First-principles data

LDA run on W7Ge (space group I4/mmm) finished: density of states N(E) averaged over approximately EF ± 0.2 eV = 0.536 states/eV per atom
PBEsol run on VReFe4 (space group F-43m), +2% biaxial strain in (001), no Poisson relaxation finished: density of states N(E) averaged over approximately EF ± 0.2 eV = 1.490 states/eV per atom, electron spin polarization in an energy window around EF = 9.90 %, highest spin moment of any atom = 1.172 μ_B, E_MCA (positive: easy axis, negative: easy plane) = -0.035 meV/atom, E_MCA/V (easy axis positive) = -0.480 MJ/m³, M_orb for the most magnetic atomic species = 0.050 μ_B
r²SCAN run on YHfGe (space group P4/nmm), lattice parameters set to YTiGe values finished: density of states N(E) averaged over approximately EF ± 0.2 eV = 0.699 states/eV per atom, Hill shear modulus = 57.38 GPa, E_VRH = 149.3 GPa, single-crystal elastic constant C11 = 179.6 GPa, single-crystal elastic constant C12 = 110.5 GPa, single-crystal elastic constant C13 = 75.98 GPa
HSE06 run on Ni7Co (space group R-3m), on the lattice of Mn7Co (remark: doubtful: the cell isn't fully relaxed) finished: density of states N(E) averaged over approximately EF ± 0.2 eV = 0.544 states/eV per atom, electron spin polarization in an energy window around EF = -46.38 %, highest spin moment of any atom = 2.148 μ_B
rev-vdW-DF2 run on Sc3Pd2Al4 (space group P-6), lattice parameters set to Sc3Pd2In4 values finished: density of states N(E) averaged over approximately EF ± 0.2 eV = 0.433 states/eV per atom
PBEsol run on Al2TeS (space group P4/mmm), lattice parameters set to Ga2TeS values finished: density of states N(E) averaged over approximately EF ± 0.2 eV = 0.354 states/eV per atom, Fermi velocity averaged over the Fermi surface = 8.481 10⁵ m/s
PBEsol run on In2Cu2Sn3 (space group I4/mmm) finished: density of states N(E) averaged over approximately EF ± 0.2 eV = 0.420 states/eV per atom
WC run on Pd3Sn (space group Fm-3m) finished: density of states N(E) averaged over approximately EF ± 0.2 eV = 0.433 states/eV per atom, Fermi velocity averaged over the Fermi surface = 8.106 10⁵ m/s
PBEsol run on NbNi (space group P4/mmm), on the lattice of NbPd finished: density of states N(E) averaged over approximately EF ± 0.2 eV = 0.997 states/eV per atom, Fermi velocity averaged over the Fermi surface = 3.880 10⁵ m/s, highest spin moment of any atom = 0.000 μ_B
LDA run on RhNi7 (space group Fm-3m) finished: density of states N(E) averaged over approximately EF ± 0.2 eV = 1.862 states/eV per atom, electron spin polarization in an energy window around EF = -53.95 %, highest spin moment of any atom = 0.741 μ_B
r²SCAN run on Zr4GaSiC2 (space group P-6m2), -1.2% (10-10) biaxial strain finished: density of states N(E) averaged over approximately EF ± 0.2 eV = 0.340 states/eV per atom, strain energy = 4.571 meV/atom, mean biaxial stress (tension positive) = -3.744 GPa
MS-B86bl run on In3Se2S (space group Immm) finished: density of states N(E) averaged over approximately EF ± 0.2 eV = 0.420 states/eV per atom
MGGAC run on V3Cr3Sb2 (space group R32), lattice parameters set to V3Mo3Sb2 values (remark: doubtful) finished: density of states N(E) averaged over approximately EF ± 0.2 eV = 0.629 states/eV per atom, electron spin polarization in an energy window around EF = -7.70 %, highest spin moment of any atom = 3.167 μ_B
rev-vdW-DF2 run on TaPtTe4 (space group P2/m) finished: density of states N(E) averaged over approximately EF ± 0.2 eV = 0.638 states/eV per atom
r²SCAN run on Ag4Co (space group Ibam) finished: density of states N(E) averaged over approximately EF ± 0.2 eV = 0.419 states/eV per atom, electron spin polarization in an energy window around EF = -36.06 %, highest spin moment of any atom = 1.996 μ_B
vdW-DF3-opt2 run on ZrRuIr2 (space group P4/mmm) finished: density of states N(E) averaged over approximately EF ± 0.2 eV = 1.057 states/eV per atom, Fermi velocity averaged over the Fermi surface = 4.285 10⁵ m/s